Simulation summary

Calculations on double perovskite RuYBa2O6 with DFT-PBEsol (remark: doubtful: the moment doesn't fit the electron count, so bands are partly filled on this k-mesh) yield a calculated ε(lowest unoccupied) − ε(highest occupied) of 0.000 eV. With r2SCAN+D3(BJ), we obtain for neutral V_Se (site 4 of 4) in MoW3Se8 (space group No. 187) (supercell of 36 atoms) a calculated ε(lowest unoccupied) − ε(highest occupied) of 0.324 eV. Calculations on Sn3Si (space group P-4m2) with DFT-PBE yield a calculated ε(lowest unoccupied) − ε(highest occupied) of 0.000 eV. With rev-vdW-DF2, we obtain for GeBiSb3Te7 (space group No. 156) a calculated ε(lowest unoccupied) − ε(highest occupied) of 0.185 eV. Calculations on PbSnSe2 (space group R-3m) with DFT-PBE yield a calculated ε(lowest unoccupied) − ε(highest occupied) of 0.000 eV. With DFT (LDA), we obtain for Sb_Se (site 4 of 4) in GaIn3Se4 (space group No. 156) (-2% equibiaxial strain parallel to (0001), Sb doping level 25%) a calculated ε(lowest unoccupied) − ε(highest occupied) of 0.000 eV. Calculations on Sb_Sn (next to 6 Se) in Sn3TiS4Se4 (space group No. 156) (1 out of 9) with DFT (LDA) yield a calculated ε(lowest unoccupied) − ε(highest occupied) of 0.000 eV. With HSE06@PBE, we obtain for Pd_Zr (site 1 of 2) in Zr3HfO8 (space group No. 71) (1 out of 6) a calculated ε(lowest unoccupied) − ε(highest occupied) of 2.596 eV. Calculations on Ti substituting for Sb (site 2 of 3) in BiSb3Te6 (space group Cm) (1 in 9) with DFT-r2SCAN yield a calculated ε(lowest unoccupied) − ε(highest occupied) of 0.000 eV. With DFT-r2SCAN, we obtain for Cl_O in Al6O (space group No. 166) (dopant: Cl, 12.5%) a calculated ε(lowest unoccupied) − ε(highest occupied) of 0.000 eV. With DFT-PBEsol, we obtain for Ga_Ge in a sheet of GeTe (dopant: Ga, 12.5%) a calculated ε(lowest unoccupied) − ε(highest occupied) of 0.000 eV. With DFT-PBEsol, we obtain for Se_P (site 2 of 2) in In5P2As3 (space group No. 8) (1 out of 6) a calculated ε(lowest unoccupied) − ε(highest occupied) of 0.000 eV.